reaction Mo(Cp)* + O* → Mo* + cyclo[CH(O)CHCHCHCH]* on Mo(321) / optB88-vdW//rev-vdW-DF2 (remark: the same calculation in rev-vdW-DF2 missed its lab check; only an estimate, as no saddle converged) / activation energy E_a (reference: reactants adsorbed separately): 2.25 eV